Sr₆La₂Al₄O₁₅ in Cc; HSE06 hybrid DFT; theoretical band gap: 5.58 eV